First-principles data

* Cd3Mg3S2Se4 (P3m1): LDA (remark: doubtful: it includes the strain energy of another functional's geometry) E_f -0.9 eV per atom